Task: estimate the r²SCAN on HSE06 geometries result for the S-Nb pair (S$_{O}$–Nb$_{Hf}$) in m-hafnium oxide (charge 0, spin 1/2, on the O site with 3 Hf at a mean 2.08 Å, about C1 symmetry, nucleus: O with 1 Nb at 2.11 Å and 3 Hf at 2.15 to 2.24 Å, 2.11 Å from the atom with the most spin, the higher in isotropic coupling's size of 2 such) (remark: in a test radical the isotropic part was over 25% off the all-electron value).
Answer: isotropic ¹⁷O HFCC -5.09 MHz and uniaxial hyperfine constant b of the oxygen-17 nucleus (A∥ = a + 2b) -6.01 MHz

Task: estimate the ωB97M-V//ωB97X-D3(BJ) result for the ligand redistribution SiBr$_4$(g) + SiH$_2$I$_2$(g) → SiBr$_3$I(g) + SiH$_2$BrI(g) (remark: not checked against measurements).
Answer: enthalpy of activation at 298 K (singlet pathway, from separated reactants) 176.0 kJ mol⁻¹